PuAl3 intermetallic (space group #221), V_Al[0], 32-atom supercell, Pu-rich conditions by PET-OMat-S (machine-learned potential) (remark: not the ground state) → ΔEf 1.45 eV
Bi3Se3O (space group P63/m), neutral Bi vacancy, 28-atom cell by PBEsol (remark: doubtful) → mean density of states in a window of roughly ±0.4 eV centred on EF 0.171 states/eV per atom
PtPdTe2Se2 (space group #7), (010) surface plane, thickness t = 19.6 Å by HISS+SOC (remark: doubtful: it includes the strain energy of another functional's geometry) → specific surface energy 0.08 J/m²
CoPt5Ni4 intermetallic (space group #123), (110) surface plane, thickness t = 7.6 Å by AM05 → mean density of states in a window of roughly ±0.2 eV centred on EF 1.535 states/eV per atom, DOS spin polarization near EF -49.69 %, largest atomic spin magnetic moment 2.001 Bohr magnetons
BaScAu intermetallic (space group #129) by rev-vdW-DF2 → mean density of states in a window of roughly ±0.2 eV centred on EF 1.520 states/eV per atom
ordered Mg0.5Cd0.5Se0.75Te0.25 (space group #160), Bi_Te, sublattice concentration 1/4 by DD-RSH-CAM → computed occupied-unoccupied gap 0.000 eV
SrCuNiF6 (space group C2), neutral F interstitial, 27-atom cell, from the pure elements by HSE06 (remark: doubtful: it includes the strain energy of another functional's geometry) → ΔEf 0.40 eV
Tb2Ni2Sn intermetallic (space group #127) by PBEsol → cell volume per atom 18.8 A^3/atom
ZrSe2Cl2, F_Cl in a sheet, doped with 8.33% fluorine by WC → VBM depth below vacuum 5.84 eV
barium ruthenium aluminum oxide Ba2RuAlO6 (space group #166), V_Ba[0] (site 1 of 2), 40-site supercell, all Δμ = 0 relative to the elemental phases by MACE-MPA-0 (machine-learned potential) (remark: not the ground state) → ΔEf 6.80 eV
W5Mo4 intermetallic (space group #139) by r2SCAN+SOC → mean density of states in a window of roughly ±0.2 eV centred on EF 0.460 states/eV per atom
lead selenide PbSe (space group #194), (10-10) surface plane, thickness t = 10.9 Å by HSE12+SOC → EA 4.36 eV; vs experimental value: PbSe (Fm-3m): electron affinity 4.2 eV
CsSrSbBr6 (space group #149), Sb_Br[0], simulation box of 27 atoms by PBEsol → total magnetization of the cell 1.999 Bohr magnetons, largest atomic spin magnetic moment 0.657 Bohr magnetons
yttrium scandium indium nitride YSc2InN4 (space group #65), In_Sc[0], 32-site supercell, all Δμ = 0 relative to the elemental phases by r2SCAN → ΔEf 4.30 eV
CaSc4Pd5 intermetallic (space group #123), (110) surface plane, thickness t = 4.7 Å by HSE06 (remark: doubtful: it includes the strain energy of another functional's geometry) → specific surface energy 1.09 J/m²
Rh3Ga intermetallic (space group #139), (100) surface plane, thickness t = 3.8 Å by PBEsol → specific surface energy 2.33 J/m²
ordered Sr1.5Ca0.5RhAgN (space group #69) by PBEsol → formation enthalpy -0.52 eV/atom
yttrium lutetium scandium oxide Y2LuScO6 (space group #187), Cl_O (next to 3 Lu), sublattice concentration 1/18 by r2SCAN (remark: doubtful) → total magnetization of the cell 0.497 Bohr magnetons, largest atomic spin magnetic moment 0.028 Bohr magnetons
strontium palladium copper arsenide Sr2PdCuAs2 (space group #187) by PBEsol (remark: doubtful) → mean density of states in a window of roughly ±0.4 eV centred on EF 0.268 states/eV per atom
molybdenum rhodium phosphide MoRhP (space group #62), (010) surface plane, thickness t = 3.9 Å by HISS → mean density of states in a window of roughly ±0.2 eV centred on EF 0.684 states/eV per atom
TiNb5Ni9 (space group Cm) by r2SCAN → formation enthalpy -0.13 eV/atom
lithium palladium zinc oxide Li2PdZnO4 (space group #10) by PBEsol → cell volume per atom 9.3 A^3/atom
ordered Cs0.5K0.5C (space group #62) by rev-vdW-DF2 (remark: doubtful: it includes the strain energy of another functional's geometry) → formation enthalpy 0.27 eV/atom
Cu4Zn3 (space group R-3), Cd substituting for Zn, 1 in 12 by HISS → mean density of states in a window of roughly ±0.4 eV centred on EF 0.215 states/eV per atom
FePt2Ni8 intermetallic (space group #12) by PBEsol → cell volume per atom 11.4 A^3/atom
CdGaAsSe (space group #160) by r2SCAN → cell volume per atom 25.5 A^3/atom
GeSiO4 (space group P-421m), (001) surface, 11.2 Å film by PBE0@PBE → EA 4.42 eV
Cu2HgSiSe2Te2 (space group C2), Br substituting for Te, 1 in 8 by MACE-MPA-0 (machine-learned potential) → substitution energy E_sub -0.14 eV
InGaNSb (space group #31) by r2SCAN-L → mean density of states in a window of roughly ±0.4 eV centred on EF 0.161 states/eV per atom
magnesium platinum oxide MgPtO3 (space group #161) by PBEsol → Debye temperature from elastic constants 492.2 K
YPd2Au8 intermetallic (space group #12), (100) surface plane, thickness t = 14.4 Å by WC → work function φ 4.71 eV
HfTiZrNi4Si4 (space group #44) by HSE06 → computed energy gap 0.00 eV